First-principles data

At the BEEF-vdW on rev-vdW-DF2 geometries level, an ordered monolayer of the carboxylic acid C13H26O2 (R-COOH → RCOO* + ½ H2, R = dodecyl) on bare Ni(111) (3.85 molecules per nm², 1 per cell) (remark: not checked against measurements; uncertain by about 0.2 μB) shows an adsorption-induced change in the spin magnetic moment of the ferromagnetic slab of 0.1 μB per molecule.